DFT results

When the neutral Cd vacancy (next to 4 Se) in Cd3SSe2 [P63mc] (48-atom supercell, elemental reference states) is calculated with PBEsol (remark: doubtful), the formation energy is 3.24 eV.
When neutral antisite Ni on the Ru sublattice in NiRu3Sc2 [R-3m] (24-atom supercell, elemental reference states) is calculated with HSE06 (remark: doubtful: it includes the strain energy of another functional's geometry), the formation energy is 0.23 eV.
We ran SG4 on neutral antisite Ge on the Ir sublattice (10-fold site) in Ir5Ge7 [I4mm] (supercell of 36 atoms, under germanium-rich conditions) (remark: doubtful: it includes the strain energy of another functional's geometry) and found that its formation energy is 0.14 eV.
When the neutral Zn vacancy (next to 8 Ag and 4 Zn) in Zn3Ag4 [I4/mmm] (supercell of 35 atoms, under zinc-rich conditions) is calculated with PET-MAD-S 1.6 (machine-learned potential) (remark: doubtful: it relaxed to a cell whose proportions differ from the given one's by over 8%), the formation energy is 0.74 eV.
When neutral interstitial H in Ni7Fe [I4/mmm] (supercell of 32 atoms, under nickel-rich conditions) is calculated with r2SCAN (remark: doubtful: it includes the strain energy of another functional's geometry), the formation energy is 0.16 eV.
When the neutral Te vacancy (site 3 of 3) in a sheet of Ta2Te3 (supercell of 30 atoms, under tantalum-rich conditions) is calculated with PBEsol, the formation energy is 2.28 eV.
When the neutral Ca vacancy in Sn2CaS5 [Pmmn] (32-atom supercell, elemental reference states) is calculated with TM (remark: doubtful: it includes the strain energy of another functional's geometry), the formation energy is 6.63 eV.
When the neutral Mg vacancy in Rh3MnMg2 [P4/mmm] (24-atom supercell, elemental reference states) is calculated with PBEsol, the formation energy is 3.19 eV.
We ran PET-OMat-S (machine-learned potential) on the neutral Nb vacancy (next to 12 Co and 4 Nb) in Co8Nb3Ta [P3m1] (36-atom supercell, elemental reference states) and found that its formation energy is 1.97 eV.
When neutral antisite Zr on the Co sublattice (6-fold site) in Co7Zr4Ge6 [Im-3m] (34-atom supercell, elemental reference states) is calculated with PBEsol, the formation energy is 1.22 eV.
When the neutral B vacancy in Al2GaBAs4 [Pmm2] (64-atom supercell, elemental reference states) is calculated with r2SCAN, the formation energy is 1.83 eV.
When neutral antisite N on the C sublattice in RuMn2C6N6 [P-31m] (30-atom supercell, elemental reference states) is calculated with HSE06, the formation energy is 1.35 eV.
We ran PBEsol on a neutral Sc-on-Mg antisite in MgScNi4 [F-43m] (24-atom cell, from the pure elements) and found that its formation energy is -0.66 eV.
We ran LDA on the neutral Se vacancy (5-fold site) in ZrCa6Se8 [Fm-3m] (30-atom supercell, elemental reference states) (remark: doubtful: it includes the strain energy of another functional's geometry) and found that its formation energy is 4.48 eV.
We ran r2SCAN+D3(BJ) on neutral antisite Si on the Zn sublattice (site 2 of 3) in Al3Zn4La2Si [P-4m2] (40-atom supercell, elemental reference states) and found that its formation energy is 0.08 eV.
We ran r2SCAN+rVV10 on the neutral Ti vacancy (next to 12 Ti) in CuTi3 [P4/mmm] (supercell of 32 atoms, under copper-rich conditions) and found that its formation energy is 3.29 eV.
We ran PBEsol on neutral interstitial H in AlTa2C [R3m] (28-atom supercell, elemental reference states) and found that its formation energy is -0.05 eV.
When a neutral H interstitial in InAl4PAs4 [Imm2] (50-atom cell, from the pure elements) is calculated with BEEF-vdW (remark: doubtful: it includes the strain energy of another functional's geometry), the formation energy is 2.10 eV.
When a neutral Sr vacancy (20-fold site) in SrPd2Zn [C2/m] (36-atom cell, from the pure elements) is calculated with PET-OMat-S (machine-learned potential), the formation energy is 1.64 eV.
We ran r2SCAN+rVV10 on the neutral Co vacancy (9-fold site) in Co12Hf2Si7 [P-6] (42-atom supercell, elemental reference states) (remark: doubtful: it includes the strain energy of another functional's geometry) and found that its formation energy is 1.51 eV.
When neutral interstitial Cu in Al3GaP3As [Cm] (32-atom supercell, elemental reference states) is calculated with WC (remark: doubtful: it includes the strain energy of another functional's geometry), the formation energy is 2.00 eV.
When the neutral Tl vacancy in a sheet of TlRuOCl4 (28-atom supercell, elemental reference states) is calculated with rMS-RPBEl (remark: doubtful: it includes the strain energy of another functional's geometry), the formation energy is 1.85 eV.
When neutral antisite S on the Se sublattice (next to 4 Zn) in Zn3Cd2S2Se3 [Imm2] (30-atom supercell, elemental reference states) is calculated with PBEsol, the formation energy is -0.25 eV.
We ran LDA on neutral antisite Te on the Cd sublattice (site 4 of 5) in ZnCd5S3Te3 [Cm] (36-atom supercell, elemental reference states) (remark: doubtful: it includes the strain energy of another functional's geometry) and found that its formation energy is 2.20 eV.
We ran SevenNet-0+D3(BJ) (machine-learned potential) on neutral antisite S on the Cu sublattice in Cu2Sr2SSeF2 [P4mm] (32-atom supercell, elemental reference states) and found that its formation energy is 0.85 eV.
We ran PBEsol on the neutral In vacancy in InCa4Sb [P4/mmm] (24-atom supercell, elemental reference states) and found that its formation energy is 2.29 eV.
When the neutral C vacancy in W3V2CN4 [P3m1] (40-atom supercell, elemental reference states) is calculated with PET-OMat-S (machine-learned potential), the formation energy is 2.10 eV.
When the neutral P vacancy (site 1 of 3) in In6P5As [Pmm2] (24-atom supercell, elemental reference states) is calculated with HSE06 (remark: doubtful: it includes the strain energy of another functional's geometry), the formation energy is 3.03 eV.
When neutral antisite N on the As sublattice in ZnLaAsN [P63mc] (32-atom supercell, elemental reference states) is calculated with N12 (remark: doubtful: it includes the strain energy of another functional's geometry), the formation energy is 1.83 eV.
We ran r2SCAN+rVV10 on neutral interstitial O in Y4CaSrS8 [R3m] (28-atom supercell, elemental reference states) and found that its formation energy is -1.23 eV.
We ran BEEF-vdW on a neutral Co-on-Ti antisite (13-fold site) in Ti5Co2 [C2/c] (28-atom cell, Co-rich) (remark: doubtful: it includes the strain energy of another functional's geometry) and found that its formation energy is -0.04 eV.
When the neutral Sb vacancy (site 5 of 6) in Al2Ga2AsSb3 [Cm] (48-atom supercell, elemental reference states) is calculated with PBEsol (remark: doubtful: it relaxed to a cell whose proportions differ from the given one's by over 8%), the formation energy is 2.62 eV.